Simulation summary

At the r2SCAN+rVV10 level, the reaction B-N + CH3OH → B-OCH3 + H-N of one molecule with one B-N bond in SiBCN (amorphous, 8 at% H, model formula Si28B24N54C8H10) (at one 1.44 Å bond picked as typical, with the attacked B bonded to 2 N and 1 C, and the leaving N to 2 B and 1 Si at angles of 117° and 121° to the bond, with the molecule beside it, before it reacts) (remark: the glass is a bond-switching model; other bonds change too) shows a B···N separation of the attacked centre and the leaving atom of 1.45 Å, a distance of the molecule's oxygen atom from the attacked boron atom of 2.51 Å, a distance between the O of the molecule and the transferred H of 0.97 Å and a distance between the leaving N and the transferred H of 3.90 Å.